RPBE run on a single Rh adatom at an A step (with a square microfacet), with Ti in every second site of its edge, of Rh(111) (remark: the same calculation in r2SCAN+rVV10 missed its lab check on barriers; relaxed in another spin state, of nearly the same energy; the added element's arrangement is assumed) finished: hopping barrier on the upper terrace = 0.214 eV, Ehrlich-Schwoebel barrier by a hop (descent saddle less terrace saddle) = -0.121 eV, Ehrlich-Schwoebel barrier by exchange (descent saddle less terrace saddle) = -0.625 eV